Calculated properties

Within r2SCAN on HSE06 geometries, a zinc-for-aluminum substitution adjacent to a zinc-for-aluminum substitution (ZnAl–ZnAl) in 2H-AlN (charge +1, spin 3/2, about Cs symmetry, nucleus: N with 2 Al at 1.86 to 1.92 Å and 2 Zn at 1.99 Å, 3.27 Å from the atom with the most spin) is found to have a quadrupole coupling eQVzz/h of ¹⁴N of 3.57 MHz and a net spin on the atom (in its Voronoi cell) of 0.487 electrons.